Calculated properties

Hf$_{4}$MgZr$_{5}$ (space group P4/mmm, tetragonal); GGA-PBEsol; density of states within about 0.2 eV of the Fermi level: 1.260 states/eV per atom
ZrTaSnSe6 (space group Cm), sheet, 2 layers; vdW-DF-C09; density of states within about 0.2 eV of the Fermi level: 0.271 states/eV per atom
CuTa, thin (101)-oriented layer, about 10 Å thick ({221} on the underlying cubic axes), with Ag for the outermost Cu; r2SCAN meta-GGA; density of states within about 0.2 eV of the Fermi level: 0.745 states/eV per atom
As$_{2}$TiZr (11$\bar{2}$0) (space group P6$_{3}$mc, hexagonal), 7.4 Å film; HSE06 hybrid DFT; density of states within about 0.2 eV of the Fermi level: 0.508 states/eV per atom
tetragonal CoRh$_{2}$Sb (100), 7.9 Å film; SCAN+rVV10; density of states within about 0.2 eV of the Fermi level: 0.591 states/eV per atom; spin polarisation near the Fermi level: -6.53 %; largest spin moment on one atom: 2.071 μB
Cu$_{2}$Ga$_{7}$Sr$_{3}$ (100) (space group C2/m, monoclinic), 13.7 Å film; BEEF-vdW (remark: doubtful); density of states within about 0.2 eV of the Fermi level: 0.397 states/eV per atom
Al$_{3}$NiPtRu (110) (space group P4mm, tetragonal), 4.3 Å film; GGA-PBEsol; density of states within about 0.2 eV of the Fermi level: 0.730 states/eV per atom
AuNiSb (110) (space group F$\bar{4}$3m, cubic), 4.2 Å film; HISS+SOC; density of states within about 0.2 eV of the Fermi level: 0.498 states/eV per atom
CoPPd (space group P4/nmm, tetragonal); TM; density of states within about 0.2 eV of the Fermi level: 0.267 states/eV per atom
CuScY (110) (space group I4mm, tetragonal), 9.4 Å film; HSE06 hybrid DFT; density of states within about 0.2 eV of the Fermi level: 0.815 states/eV per atom
Al$_{4}$Pt$_{2}$RhRu (110) (space group P4mm, tetragonal), 10.9 Å film; HSE06 hybrid DFT; density of states within about 0.2 eV of the Fermi level: 0.260 states/eV per atom
Pd$_{7}$Ti (100) (space group I4/mmm, tetragonal), 7.7 Å film; GGA-PBEsol; density of states within about 0.2 eV of the Fermi level: 0.851 states/eV per atom
Ti5In2Bi (space group I4/mmm), (100) surface, 10.4 Å film; GGA-PBEsol; density of states within about 0.2 eV of the Fermi level: 1.068 states/eV per atom
CaMgYZn, thin (110)-oriented layer, about 10 Å thick; r2SCAN meta-GGA (remark: doubtful); density of states within about 0.2 eV of the Fermi level: 0.735 states/eV per atom
AlHf$_{2}$Si$_{2}$ (space group Immm, orthorhombic); OFR2; density of states within about 0.2 eV of the Fermi level: 0.410 states/eV per atom
IrRu$_{5}$ (10$\bar{1}$0) (space group P$\bar{6}$2m, hexagonal), 16.2 Å film; DFT-LDA; density of states within about 0.2 eV of the Fermi level: 1.194 states/eV per atom